Simulation summary

revTPSS predicts that Hf$_{2}$TiNbN$_{4}$ (Cmmm) (+1% isotropic strain within the (001) plane) has a DOS within ~0.2 eV of E$_{F}$ of 0.399 states/eV per atom.
DFT (PBE) predicts that SrIn$_{2}$SbP (P6$_{3}$mc) has an elastic constant C$_{44}$ of 23.15 GPa, a ν$_{VRH}$ of 0.245, a longitudinal wave velocity of the polycrystalline aggregate of 3.777 km/s, a polycrystalline transverse sound velocity of 2.196 km/s and an elastic Debye temperature θ$_{D}$ of 230.8 K.
DFT-LDA predicts that HgTe (F$\bar{4}$3m) has a longitudinal wave velocity of the polycrystalline aggregate of 2.866 km/s, a polycrystalline transverse sound velocity of 1.348 km/s and an elastic Debye temperature θ$_{D}$ of 140.4 K. When HgTe (F-43m) is measured, the longitudinal speed of sound is 2.76 km/s (298 K) and the Debye temperature is 148 K (zincblende, calorimetric, low-temperature limit).
DFT (PBEsol) gives Sr$_{2}$FeO$_{3}$Cl (P4/nmm) (-3% [110] uniaxial strain) a mean ε$_{trans}$ of 0.960 %.